First-principles data

As2Ge2S2Te3 (#8) / PET-OMat-S (machine-learned potential) / atomic volume 27.6 Å^3/atom
Ge4S2SeTe (#119), under 2 GPa pressure / DFT-LDA / atomic volume 20.4 Å^3/atom